{"formula": "La2 Mn1 Rh3 Sb4", "sg": "#115", "xc": "DFT (r2SCAN)", "nearest neighbours (Rh–Sb) [Å]": 2.61, "nearest neighbours (Mn–Sb) [Å]": 2.71, "nearest neighbours (La–Sb) [Å]": 3.46}
{"formula": "Al1 Ge1 Ru2", "sg": "#123", "xc": "DFT (r2SCAN)", "wavelength (dip in reflectance) [nm]": 740, "reflectance (dip in reflectance) [%]": 22}